With r²SCAN+D3(BJ)-ATM, we obtain for BaCaScTaO6 in F-43m (remark: doubtful: the cell and its end members may not have kept one structure) a mixing energy relative to Ba2ScTaO6 and Ca2ScTaO6 in the Fm-3m structure of 12.08 meV atom⁻¹.